At the AM05 level, a neutral In<sub>Ni</sub> center (site 1 of 2) in hexagonal Ni<sub>6</sub>InSn [No. 187] (periodic cell with 24 atoms) shows a mean density of states in a window of roughly ±0.4 eV centred on E<sub>F</sub> of 0.757 states/eV per atom.
At the r2SCAN level, orthorhombic Ba<sub>2</sub>Au<sub>5</sub>Ag<sub>5</sub> [No. 47] shows a mean density of states in a window of roughly ±0.4 eV centred on E<sub>F</sub> of 0.368 states/eV per atom.
According to r2SCAN, trigonal Y<sub>3</sub>NiGa<sub>3</sub>Sn<sub>2</sub> [No. 157] has a mean density of states in a window of roughly ±0.4 eV centred on E<sub>F</sub> of 0.440 states/eV per atom.
According to r2SCAN, a neutral Ti vacancy in TiMnTe4 [P-3m1] (24-atom cell) has a mean density of states in a window of roughly ±0.4 eV centred on E<sub>F</sub> of 0.464 states/eV per atom, a spin polarization ratio near the Fermi energy of 20.88 %, a net μ<sub>spin</sub> per cell of 11.85 μB and a largest atomic spin magnetic moment of 3.628 μB.
At the r2SCAN level, a Ge<sub>Al</sub> center (next to 8 Al and 4 W) in tetragonal W<sub>2</sub>RuAl<sub>5</sub> [No. 123] (1-in-20 replacement) shows a mean density of states in a window of roughly ±0.4 eV centred on E<sub>F</sub> of 0.533 states/eV per atom.
At the LDA (VWN) level, Sb substituting for Nb in Nb [Im-3m] (1 in 54) shows a mean density of states in a window of roughly ±0.4 eV centred on E<sub>F</sub> of 1.328 states/eV per atom.
At the HSE06 level, tetragonal Zn<sub>3</sub>Al [No. 139] shows a mean density of states in a window of roughly ±0.4 eV centred on E<sub>F</sub> of 0.259 states/eV per atom.
According to SCAN, a neutral C<sub>i</sub> center in A15 Mo<sub>3</sub>Ge (periodic cell with 32 atoms) has a mean density of states in a window of roughly ±0.4 eV centred on E<sub>F</sub> of 0.486 states/eV per atom.